BaYCuSe3 [No. 63] by r2SCAN → energy to release solid Se 1.21 eV per Se atom, relative mass loss Δm/m0 for the first Se removal step 7.5 %
CaGe3Se4 [No. 6] by r2SCAN (remark: the crystal is unstable) → energy to release solid Se 0.28 eV per Se atom